crystal & case & theory & remark & result \\
\hline
the reaction CH3C(C)(O)O* → CH3C(O)O* + C* on Ir(100) & - & harmonic transition-state theory on rev-vdW-DF2 & this method missed its lab check on barriers & log10 k$_{fwd}$ (s⁻¹) at 200 °C 9.4; log10 k$_{fwd}$ (s⁻¹) at 300 °C 10.1; log10 k$_{fwd}$ (s⁻¹) at 400 °C 10.6; log10 k$_{b}$ (s⁻¹ per site, unit coverages) at 300 °C -4.4 \\
Co(CO)$_{4}$* dissociation to Co(CO)$_{3}$* and CO* on the Si-terminated CoSi$_{2}$(111) surface at a precoverage of 8.1 H nm⁻² & simulation cell of 1.12 nm² in the surface plane & harmonic transition-state theory on RPBE//rev-vdW-DF2 & the layer has a lower arrangement that the search missed; may be too fast, as any rise to the separated fragments isn't counted & log10 k$_{fwd}$ (s⁻¹) at 200 °C 7.9; log10 k$_{fwd}$ (s⁻¹) at 300 °C 8.8; log10 k$_{fwd}$ (s⁻¹) at 400 °C 9.5; log10 γ (reaction probability per gas-phase collision with the surface, no blocking by the layer, 300 °C) -6.8 \\
reaction Ni(cyclo[C(CHCH3)CHCHCHCH])(EtCp)* → Ni(EtCp)* + cyclo[C(CHCH3)CHCHCHCH]* on Ni/Si-terminated NiSi(010) (axes b < a < c) & - & harmonic transition-state theory on rev-vdW-DF2 & this method missed its lab check on barriers; an adsorbate's ring lies on the surface, and has nearly left its metal; the surface itself rearranges & log10 k$_{fwd}$ (s⁻¹) at 200 °C 10.4; log10 k$_{fwd}$ (s⁻¹) at 300 °C 11.1; log10 k$_{fwd}$ (s⁻¹) at 400 °C 11.6 \\
reaction Ta((CH3)3CN)(N(CH3)2)* → Ta(N(CH3)2)* + (CH3)3CN* on Al-terminated Al3Ta(110) precovered with 17.2 Al per nm² & simulation cell of 1.4 nm² in the surface plane & harmonic transition-state theory on rev-vdW-DF2 & this method missed its lab check on clean surfaces' barriers; the surface itself rearranges; the barrier may be too high, as the path starts above the reactants' lowest state; the saddle has no imaginary mode on a rigid slab; a lower path, on which other bonds change too, may exist & log10 k$_{fwd}$ (s⁻¹) at 200 °C 4.0; log10 k$_{fwd}$ (s⁻¹) at 300 °C 5.5; log10 k$_{fwd}$ (s⁻¹) at 400 °C 6.5 \\
dissociation of SiHF$_{2}$* into SiF$_{2}$* and H* on the Si-terminated HfSi(210) surface (lattice parameters b < c < a) & - & harmonic transition-state theory on optB88-vdW//rev-vdW-DF2 & the same calculation in rev-vdW-DF2 missed its lab check on barriers & log10 k$_{fwd}$ (s⁻¹) at 200 °C 9.5; log10 k$_{fwd}$ (s⁻¹) at 300 °C 10.1; log10 k$_{fwd}$ (s⁻¹) at 400 °C 10.5; log10 k$_{b}$ (s⁻¹ per site, unit coverages) at 300 °C 11.2 \\
reaction Ni(CH2CHCH2)(Cp)* → Ni(CH2CHCH)(Cp)* + H* on Al/Ni-terminated NiAl(110) precovered with 3.0 (Cp) per nm² & simulation cell of 1.64 nm² in the surface plane & harmonic transition-state theory on r²SCAN+rVV10//rev-vdW-DF2 & the same calculation in rev-vdW-DF2 missed its lab check on clean surfaces' barriers; the barrier may be too high, as the path starts above the reactants' lowest state; may be too fast, as any rise to the separated fragments isn't counted & log10 k$_{fwd}$ (s⁻¹) at 200 °C -3.9; log10 k$_{fwd}$ (s⁻¹) at 300 °C -1.1; log10 k$_{fwd}$ (s⁻¹) at 400 °C 0.9; log10 γ (reaction probability per gas-phase collision with the surface, no blocking by the layer, 300 °C) -13.5 \\
reaction Hf(CH3O)(MeCp)2(NH2)* → Hf(CH3O)(MeCp)2* + NH2* on Hf/N-terminated HfN(100) & - & harmonic transition-state theory on rev-vdW-DF2 & this method missed its lab check on barriers & log10 k$_{fwd}$ (s⁻¹) at 200 °C 4.9; log10 k$_{fwd}$ (s⁻¹) at 300 °C 6.3; log10 k$_{fwd}$ (s⁻¹) at 400 °C 7.2; log10 k$_{b}$ (s⁻¹ per site, unit coverages) at 300 °C 11.5 \\
MoO$_{2}$(acac)2* → MoO(acac)2* + O* on Mo(110), Al precoverage 14.3 nm⁻² & 1.75 nm² cell, acac: acetylacetonate & harmonic transition-state theory on optB88-vdW//rev-vdW-DF2 & the same calculation in rev-vdW-DF2 missed its lab check on clean surfaces' barriers; no saddle, as the path falls straight to the products; may be too fast, as any rise to the separated fragments isn't counted & log10 k$_{fwd}$ (s⁻¹) at 200 °C 11.5; log10 k$_{fwd}$ (s⁻¹) at 300 °C 11.8; log10 k$_{fwd}$ (s⁻¹) at 400 °C 12.0; log10 of the reaction probability per gas-surface collision at 300 °C 0.0 \\
CH$_{3}$ loss from Si(CH$_{3}$)$_{2}$(OC(CF$_{3}$)(CHC(CF$_{3}$)(O)))* to give Si(CH$_{3}$)(OC(CF$_{3}$)(CHC(CF$_{3}$)(O)))* and CH$_{3}$* on Cu(111) & - & harmonic transition-state theory on r²SCAN+rVV10//rev-vdW-DF2 & the same calculation in rev-vdW-DF2 missed its lab check on barriers & log10 k$_{fwd}$ (s⁻¹) at 200 °C 2.5; log10 k$_{fwd}$ (s⁻¹) at 300 °C 4.3; log10 k$_{fwd}$ (s⁻¹) at 400 °C 5.6; log10 k$_{b}$ (s⁻¹ per site, unit coverages) at 300 °C 9.3 \\
reaction Rh(EtCp)(cod)* → Rh(cod)* + (EtCp)* on Rh(211) precovered with 11.2 H per nm² & 1.78 nm² cell, cod: 1,5-cyclooctadiene & harmonic transition-state theory on r²SCAN+rVV10//rev-vdW-DF2 & the same calculation in rev-vdW-DF2 missed its lab check on clean surfaces' barriers; an adsorbate's ring lies on the surface, and has nearly left its metal; the slab's lower magnetic state isn't used; may be too fast, as any rise to the separated fragments isn't counted & log10 k$_{fwd}$ (s⁻¹) at 200 °C 10.8; log10 k$_{fwd}$ (s⁻¹) at 300 °C 11.2; log10 k$_{fwd}$ (s⁻¹) at 400 °C 11.5 \\
Cp ligand loss, Al(CH$_{3}$CH(CH$_{2}$)CH$_{3}$)2(C5H5)(ads) → Al(CH$_{3}$CH(CH$_{2}$)CH$_{3}$)2(ads) + C5H5(ads), on the Al-terminated Ni$_{2}$Al$_{3}$(10-11) surface & - & harmonic transition-state theory on RPBE//rev-vdW-DF2 & an adsorbate's ring lies on the surface, and has nearly left its metal & log10 k$_{fwd}$ (s⁻¹) at 200 °C 11.9; log10 k$_{fwd}$ (s⁻¹) at 300 °C 12.1; log10 k$_{fwd}$ (s⁻¹) at 400 °C 12.2 \\
the reaction H2* → 2 H* on Si-terminated C54-TiSi2(111) precovered with 10.3 Cl per nm² & 1.36 nm² cell & harmonic transition-state theory on optB88-vdW//rev-vdW-DF2 & the same calculation in rev-vdW-DF2 missed its lab check on clean surfaces' barriers; the surface itself rearranges; the layer rearranges into a lower form than its reference; an adsorbed state may be short-lived; the layer has a lower arrangement that the search missed; the barrier may be far too high, as the path may not begin at the reactant's lowest pose; counts from the reactant's rearranged layer; the top may be too high, as its layer is in a higher form than the reactant's; may include a further rebuilding of the surface & log10 k$_{fwd}$ (s⁻¹) at 200 °C 4.9; log10 k$_{fwd}$ (s⁻¹) at 300 °C 5.7; log10 k$_{fwd}$ (s⁻¹) at 400 °C 6.3 \\